{"formula": "low-density amorphous InGaZnO₄ (5.53 g/cm³)", "case": "Ga atom (bonded to 4 O; 2.84 Å from the defect) at interstitial H (charge +1; as a hydroxyl; nearest metals Ga at 2.4 Å, Ga at 2.5 Å, In at 2.7 Å, Ga at 2.8 Å and In at 3.5 Å)", "xc": "r2SCAN", "remark": "such values missed their lab check; a learned potential made the glass", "quadrupole coupling C_Q of ⁷¹Ga [MHz]": -18.0, "field-gradient asymmetry η": 0.60}
{"formula": "amorphous indium-gallium oxide (1:2 In:Ga)", "case": "O atom (neighbours Ga at 1.82 Å (which has 4 O), Ga at 1.83 Å (4 O), In at 2.20 Å (4 O); 3.16 Å from the defect) at an O vacancy (charge +1; the missing O was bonded to 1 In and 2 Ga; nearest metals In at 2.1 Å, Ga at 2.3 Å, Ga at 2.4 Å, In at 3.1 Å and Ga at 3.5 Å)", "xc": "HSE06 on r2SCAN geometries", "remark": "a learned potential made the glass; this form is never the stable one in HSE06", "net s spin on the atom (in its PAW sphere) [electrons]": 0.008, "net p spin on the atom (in its PAW sphere) [electrons]": 0.045}
{"formula": "amorphous Si₃N₄ with 4.3×10¹⁴ cm⁻² NH₂ and 4.3×10¹⁴ cm⁻² NH", "case": "reaction WF6 → WF5* + F* (opening one of the surface's Si-N bonds), in-plane cell area 1.16 nm²", "xc": "HSE06-D3(BJ)//r2SCAN+rVV10", "remark": "not checked against measurements; its edge-sharing tetrahedra may be unusually reactive; one patch of a glass that a learned potential made; the slab has a lower form", "reaction energy (from the separated reactants to the adsorbed products) [eV]": -1.67}
{"formula": "α-quartz silica", "case": "boron at the silicon position neighboring copper at an interstitial site (B_Si–Cuᵢ), charge -1, spin 1/2, about C2 symmetry, nucleus: O with 2 Si at 1.61 to 1.62 Å, 4.61 Å from the atom with the most spin, mean of 2 alike", "xc": "r2SCAN on HSE06 geometries", "remark": "this charge is never the stable one; in a test radical the isotropic part was over 25% off the all-electron value", "isotropic ¹⁷O hyperfine coupling a [MHz]": -5.16, "axial ¹⁷O hyperfine coupling b (A∥ = a + 2b) [MHz]": -1.28}